Calculated properties

CuMg₂Zr (#139) by PET-OMat-S (machine-learned potential) -> Hill shear modulus 35.54 GPa, E_Hill 90.50 GPa, elastic constant C11 109.3 GPa, elastic constant C12 43.03 GPa, elastic constant C13 52.86 GPa, elastic constant C33 84.58 GPa